{"compound": "monoclinic In2TlNaCl4", "space_group": "No. 10", "method": "r2SCAN+rVV10", "field gradient Vzz (Na) [×10²¹ V/m²]": 0.156, "field gradient's asymmetry (Na)": 0.67, "quadrupole coupling size (Na) [MHz]": 0.393, "highest NQR line (Na) [MHz]": 0.211, "field gradient Vzz (Tl) [×10²¹ V/m²]": -4.42, "field gradient's asymmetry (Tl)": 0.35}